Simulation summary

optB88-vdW//rev-vdW-DF2 run on dissociation of Rh(acac)3* into Rh(acac)2* and acac* on Rh(111) with 10.2 preadsorbed Si atoms per nm², 1.57 nm² cell, acac: acetylacetonate (remark: the same calculation in rev-vdW-DF2 missed its lab check on clean surfaces' barriers; the saddle is mainly another motion than the bond's breaking; the clean surface's value is doubtful) finished: coverage-induced shift of the transition-state energy from its clean-surface value, both relative to the gas phase = 0.01 eV
RPBE//rev-vdW-DF2 run on surface reaction SiH(CH₃)₃_ads → SiH(CH₃)₂_ads + CH₃_ads on Ru(0001) with a Si precoverage of 11.8 × 10¹⁴ atoms/cm², slab cell with a surface area of 1.02 nm² (remark: the barrier may be too high, as the path starts above the reactants' lowest state; counts from the reactant's rearranged layer; the top may be too high, as its layer is in a higher form than the reactant's; the clean surface's value is doubtful; it binds differently on the clean surface) finished: coverage-induced shift of the transition-state energy from its clean-surface value, both relative to the gas phase = -0.04 eV
r2SCAN+rVV10//rev-vdW-DF2 run on HCOOH* → CHOH* + O* on Mo(110) precovered with 5.3 Br/nm², slab cell with a surface area of 1.12 nm² (remark: the same calculation in rev-vdW-DF2 missed its lab check on clean surfaces' barriers; the barrier may be too high, as the path starts above the reactants' lowest state) finished: coverage-induced shift of the transition-state energy from its clean-surface value, both relative to the gas phase = 0.66 eV
optB88-vdW//rev-vdW-DF2 run on dissociation of adsorbed H₂ into 2 adsorbed H atoms on Ir(111) at an O precoverage of 9.7 nm⁻², slab cell with a surface area of 1.03 nm² (remark: the same calculation in rev-vdW-DF2 missed its lab check on clean surfaces' barriers; the barrier may be too high, as the path starts above the reactants' lowest state; a stray imaginary mode, so a lower structure may lie near; the layer rearranges into a higher form than its reference, and a lower one may exist; the search may have missed a lower arrangement of the layer; DFT didn't follow the whole path; the clean surface's value is doubtful) finished: coverage-induced shift of the transition-state energy from its clean-surface value, both relative to the gas phase = 0.36 eV